Computed values

[r2SCAN+U] MgCr2O6 (Amm2): magnetisation = 0.18 T
[r²SCAN] TiVMoPt (F-43m): magnetisation = 0.20 T, spin polarisation at Fermi level = 77 %
[r²SCAN] CeRu2P2 (I4/mmm): magnetisation = 0.094 T, spin polarisation at Fermi level = 30 %
[r²SCAN] Sc12Co6Sb (Im-3): magnetisation = 0.031 T, spin polarisation at Fermi level = 56 %
[r2SCAN+rVV10] Co(IO3)2·4H2O (P21/c, no. 14): magnetisation = 0.16 T
[r²SCAN] CoMnCr4S8 (F-43m, no. 216): magnetisation = 0.65 T
[r2SCAN+U] Li8CoO6 (P63cm, no. 185): magnetisation = 0.42 T
[r²SCAN] L12 Fe3Al: magnetisation = 1.74 T, spin polarisation at Fermi level = -47 %; vs experiment: Fe3Al (Fm-3m): saturation magnetisation = 1.1 T (293 K)
[r²SCAN] Na2CdAcF8 (Pmmm, no. 47): magnetisation = 0.067 T, spin polarisation at Fermi level = -100 %
[r²SCAN] CoNiRh2 (P4/mmm, no. 123): magnetisation = 1.13 T, spin polarisation at Fermi level = -40 %
[r2SCAN+rVV10] CuNiMnSe3 (P21/m): magnetisation = 0.25 T, spin polarisation at Fermi level = 52 %
[r²SCAN] CoNi3 (Imm2, no. 44): magnetisation = 1.13 T, spin polarisation at Fermi level = -74 %; vs experiment: Co0.25Ni0.75 (alloy, Fm-3m): saturation moment per atom = 0.89 μB